Calculated properties

formula  case  functional  remark  result
(110) face of bare tantalum  ordered monolayer of the alkyne C14H26 (R-C≡CH → RCC* + ½ H2, R = dodecyl)  r2SCAN+rVV10 on rev-vdW-DF2 geometries  not checked against measurements; a small difference, which magnifies errors  ΔE per added molecule (3.72 → 4.35 molecules/nm², ΔE < 0 favorable) -4.5 eV; ΔE per added molecule (4.35 → 5.21 molecules/nm², ΔE < 0 favorable) -4.7 eV
bare Al(111)  ordered monolayer of the carboxylic acid C8H8O2 (R-COOH → RCOO* + ½ H2, R = benzyl)  rev-vdW-DF2  not checked against measurements; a thicker slab binds a little more weakly; a small difference, which magnifies errors  ΔE per added molecule (3.63 → 4.15 molecules/nm², ΔE < 0 favorable) -0.9 eV; ΔE per added molecule (4.15 → 4.84 molecules/nm², ΔE < 0 favorable) -1.7 eV